Calculated properties

crystal, symmetry, case, functional, Seebeck coefficient at 900 K (doping 1e+18 per cm³) [μV/K], Seebeck coefficient at 900 K (doping 1e+19 per cm³) [μV/K], Seebeck coefficient at 900 K (doping 1e+20 per cm³) [μV/K], Seebeck coefficient at 900 K (doping 1e+21 per cm³) [μV/K]
Sr2(O2)F2, "C2/m, #12", free carriers (electrons), r2SCAN + SOC, -770, -572, -374, -181
La2Zr2O7, C2/m, holes, r2SCAN + SOC, 824, 625, 427, 231